Calculated properties

Q: What does r2SCAN give for the Ce$_\text{C}$ defect in cubic diamond (C) (in the q = +2 charge state)?
A: The shortest Ce–C interatomic distance is 1.86 Å, the k$_{stretch}$(Ce–C) for the nearest C is 28.5 eV/Å², the interatomic distance r between Ce and its 2nd–4th closest C atoms is 2.02 Å and the Ce–C stretching force constant for the 2nd to 4th nearest C atoms is 21.9 eV/Å².